{"formula": "Zn diffusion in bulk hcp Ru", "xc": "DFT (PBEsol)", "remark": "the same calculation in r2SCAN missed its lab check", "Zn_Ru–V_Ru pair migration barrier [eV]": 2.23}